Simulation summary

Formula; Case; Theory; Remark; Log10 of the net rate per site in s⁻¹, ignoring competing reactions (150 °C); Log10 of the net rate per site in s⁻¹, ignoring competing reactions (250 °C); Log10 of the net rate per site in s⁻¹, ignoring competing reactions (350 °C)
amorphous SiO2 with 4.1 OH/nm²; "reaction Mo(CO)6 → Mo(CO)5* + CO at a full inhibitor layer of 1,2,4-triazole (bound by triazole + OH* → C2H2N3* + H2O; 3.4 per nm²), less one molecule per cell,, 1.45 nm² surface unit cell, gas-phase pressure of 10 Pa"; transition-state theory on HSE06-D3(BJ)//r2SCAN+rVV10; "not checked against measurements; one patch of a glass that a learned potential made; the slab has a lower form; with estimated vibrations"; -12.8; -10.4; -8.8